HISS gives Y<sub>Sc</sub> (next to 3 As, 2 S and 1 Sb) in Sc<sub>6</sub>SbAs<sub>3</sub>S<sub>2</sub> [#2] (1 in 18) a density of states within about 0.4 eV of the Fermi level of 0.252 states/eV per atom. r²SCAN+rVV10 predicts that Ti<sub>8</sub>In [#139] has a formation energy of -0.1 eV per atom. r²SCAN predicts that Ir<sub>7</sub>NiSn<sub>2</sub>Ge<sub>2</sub> [#8] has a volume of 15 Å³ per atom. rev-vdW-DF2 predicts that In<sub>Sn</sub> (site 2 of 3) in ordered Sn<sub>0.5</sub>Ge<sub>0.5</sub> [#2] (1 in 12) has a density of states within about 0.4 eV of the Fermi level of 0.189 states/eV per atom. r²SCAN predicts that a (110) film of MoMnAs (about 8 Å thick (on the ordered crystal's own axes), with Fe for the outermost Mn) has a work function of 4.5 eV. GGA-PBEsol gives the (010) surface of Ge5Si3C2 [Imm2] (5.4 Å film) a surface energy of 0.9 J/m². HSE gives Mg8Sb3AsN2 [Amm2] (remark: doubtful: it includes the strain energy of another functional's geometry) a formation energy of -0.5 eV per atom. HSEsol gives a sheet of VTeI [#11] (1 layer) an electron affinity of 4.6 eV. r²SCAN+D3(BJ)-ATM gives V<sub>Sc</sub><sup>0</sup> (site 1 of 2) in ordered Sc<sub>0.5</sub>Al<sub>0.5</sub>N [#10] (24-atom cell, from the pure elements) (remark: doubtful: it includes the strain energy of another functional's geometry) a formation energy of 9.5 eV. r²SCAN predicts that Co<sub>Ni</sub> in Hf<sub>3</sub>Fe<sub>2</sub>Ni [#123] (1 in 4) has a substitution energy of 0.2 eV. HSE gives BeHgS<sub>2</sub> [#115] a calculated widest gap near the Fermi level of 2.085 eV and a calculated gap between filled and empty levels of 2.085 eV. GGA-PBEsol gives AlVO<sub>4</sub> (001) [#12] (18.1 Å film) a surface energy of 0.6 J/m². r²SCAN gives a neutral Ca vacancy in CaZnSi [P63/mmc] (54-atom cell, from the pure elements) (remark: doubtful) a formation energy of 3.3 eV. rev-vdW-DF2 predicts that Ge<sub>Ga</sub> in TiNbMoGa [#99] (1 in 8) has a density of states within about 0.4 eV of the Fermi level of 0.544 states/eV per atom. HSEsol predicts that the (110) surface of MgSnBi2 [I-42d] (9.5 Å slab) has a calculated band gap of 0.6 eV. GAM predicts that a neutral Rh-on-Cu antisite (next to 6 Cu, 4 Pt and 2 Rh) in RhPt2Cu5 [I4/mmm] (32-atom cell) has a density of states within about 0.4 eV of the Fermi level of 0.833 states/eV per atom. HSE predicts that a neutral Ti-on-Zr antisite in Zr2Ti3C5 [R-3m] (40-atom cell) has a density of states within about 0.4 eV of the Fermi level of 0.107 states/eV per atom. GGA-PBEsol predicts that Co<sub>3</sub>Ni<sub>4</sub>Al<sub>7</sub> [#99] has a density of states within about 0.4 eV of the Fermi level of 0.500 states/eV per atom. DFT-LDA predicts that Sn substituting for As in ScAsS3 [Pnma] (1 in 8) (remark: doubtful: it includes the strain energy of another functional's geometry) has a substitution energy of -0.3 eV. DFT-LDA gives LaCo<sub>4</sub>B<sub>4</sub> (001) [#86] (7.5 Å film) a work function of 4.0 eV. r²SCAN+SOC gives Y<sub>6</sub>Al<sub>2</sub>N (111) [#225] (11.0 Å film) a work function of 3.5 eV. GGA-PBEsol predicts that V<sub>Sb</sub><sup>0</sup> in B<sub>4</sub>P<sub>2</sub>AsSb [#160] (72-atom cell) has a net spin moment of the cell of 0.999 μB and a largest spin moment on one atom of 0.319 μB. GGA-PBEsol gives CaPd<sub>2</sub>NiGa<sub>4</sub> [#166] a volume of 17 Å³ per atom. HLE17 predicts that Pd5Sn7 [I4mm] has a density of states within about 0.4 eV of the Fermi level of 0.378 states/eV per atom. SOGGA predicts that A15 Nb<sub>3</sub>Al [#223] has a density of states within about 0.4 eV of the Fermi level of 1.279 states/eV per atom. GGA-PBEsol predicts that La<sub>3</sub>Pd<sub>4</sub>Ga<sub>4</sub> [#71] has a calculated band gap of 0.0 eV. HISS gives CdZn<sub>2</sub>O<sub>3</sub> (100) [#119] (5.0 Å film) an electron affinity of 3.9 eV. rVV10 predicts that Sb<sub>Te</sub> (site 3 of 4) in TiMo<sub>3</sub>Te<sub>8</sub> [#25] (1 in 16) has a density of states within about 0.4 eV of the Fermi level of 0.530 states/eV per atom. PET-OMat-S (machine-learned potential) gives Ca<sub>2</sub>MnIr<sub>4</sub>P<sub>3</sub> [#115] (remark: not the ground state) a formation energy of -0.7 eV per atom. rVV10 predicts that Ta4Se7S [Cm] has a mean distance from S to its 3 nearest neighbours of 2.496 Å and a mean distance from Se to its 3 nearest neighbours of 2.634 Å. HSE predicts that InAuAs<sub>2</sub> (010) [#12] (5.5 Å film) has a calculated band gap of 0.0 eV. r²SCAN gives Au<sub>Ni</sub> (site 4 of 4) in RhCoNi<sub>4</sub>Al<sub>6</sub> [#25] (1 in 8) a density of states within about 0.4 eV of the Fermi level of 0.400 states/eV per atom, a spin polarisation near the Fermi level of -10.84 %, a net spin moment of the cell of 3.009 μB and a largest spin moment on one atom of 1.176 μB.